DFT results

Calculations on Ba3TaSe6 (C2/m, No. 12) with r²SCAN yield a density of states within about 0.2 eV of the Fermi level of 0.679 states/eV per atom.
With GGA-PBEsol, we obtain for VAu2 (Cmcm, No. 63) a density of states within about 0.4 eV of the Fermi level of 0.947 states/eV per atom and a largest spin moment on one atom of 1.797 μB.
With r²SCAN, we obtain for CsLi3Ta4O12 (Im-3, No. 204) a computed smallest direct gap of 2.957 eV.
Calculations on SiBr3 (R-3, No. 148) with HSE06+D3 (remark: doubtful: two programs disagree under rev-vdW-DF2) yield a lattice constant a of 6.792 Å and a lattice constant c of 22.04 Å.